DFT results

Calculations on a Mg-for-Zn substitution adjacent to a W-for-In substitution in InGaZnO<sub>4</sub> (space group P2/m) (Ga and Zn ordered in rows, charge +1, spin 1, on the In site with 6 O at a mean 2.19 Å, about C1 symmetry, nucleus: In with 6 O at 2.15 to 2.23 Å, 3.32 Å from the atom with the most spin) with r²SCAN on HSE06 geometries (remark: sensitive to the k-mesh; the isotropic part lacks core polarization) yield a Fermi contact hyperfine parameter a of ¹¹⁵In of 317 MHz and a ¹¹⁵In dipolar hyperfine coupling T (A∥ = A<sub>iso</sub> + 2T) of 2.56 MHz.
With r²SCAN on HSE06 geometries, we obtain for Mg on In's site next to a vacancy of P in zinc-blende InP (space group F-43m) (charge +1, spin 1/2, about C3v symmetry, nucleus: In with 4 P at 2.55 to 2.59 Å, 4.02 Å from the atom with the most spin, mean of 6 alike) (remark: this charge is never the stable one; the isotropic part lacks core polarization; in a test radical the isotropic part was over 25% off the all-electron value) a Fermi contact hyperfine parameter a of ¹¹⁵In of 40.6 MHz and a ¹¹⁵In dipolar hyperfine coupling T (A∥ = A<sub>iso</sub> + 2T) of 2.66 MHz.
Calculations on a Ge-for-In substitution adjacent to a Mg-for-In substitution in cubic In<sub>2</sub>O<sub>3</sub> (charge +1, spin 1/2, on the In site with 6 O at a mean 2.18 Å and the In site with 6 O at a mean 2.19 Å, about C1 symmetry, nucleus: In with 6 O at 2.11 to 2.29 Å, 2.29 Å from the atom with the most spin) with PBEsol on HSE06 geometries (remark: a lower, rearranged state exists; the isotropic part lacks core polarization) yield a Fermi contact hyperfine parameter a of ¹¹⁵In of -64.7 MHz and a ¹¹⁵In dipolar hyperfine coupling T (A∥ = A<sub>iso</sub> + 2T) of -1.96 MHz.
Calculations on an In-for-Sn substitution in rutile SnO<sub>2</sub> (charge +1, spin 1, about C2v symmetry, nucleus: In with 6 O at 2.06 to 2.31 Å, part of the defect, 2.3 Å from the atom with the most spin) with PBEsol on HSE06 geometries (remark: not a gapped ground state in this method; the isotropic part lacks core polarization) yield a Fermi contact hyperfine parameter a of ¹¹⁵In of -49.0 MHz and a ¹¹⁵In dipolar hyperfine coupling T (A∥ = A<sub>iso</sub> + 2T) of -0.72 MHz.